First-principles data

Compound	Theory	Work of separation [J/m²]	Shortest distance across [Å]	Interface dipole [eV]
cubic FeS₂ (100)/tetragonal SmSF (001) interface	r²SCAN+rVV10	1.59	2.44	0.149
R-3m Bi2Se3(0001) on Fm-3m SrF2(111)	r²SCAN+rVV10	0.282	3.45	-0.138